We ran optB86b-vdW on tetragonal CoCsCuS2 [I-4m2] (+1.5% uniaxial strain along [001]) and found that its average DOS within approximately ±0.2 eV of the Fermi level is 0.822 states/eV per atom, its spin polarization near E_F is -49.47 % and its largest local spin magnetic moment μ_spin is 1.866 μ_B.
When marcasite FeTe2 [Pnnm] is calculated with GGA-PBEsol, the minimum optical phonon frequency ω_min at the Γ point (imaginary modes negative) is 114.8 cm-1.